Computed values

At the rev-vdW-DF2 level, PbS (space group Cmcm) (at 4 GPa) shows a direction-averaged hole mass mh (harmonic mean) of 0.178 mₑ and a 50th-percentile optical transition energy of 2.958 eV. In the lab, PbS (Fm-3m) at ambient pressure shows a hole mass of 0.1 m_e (approximate).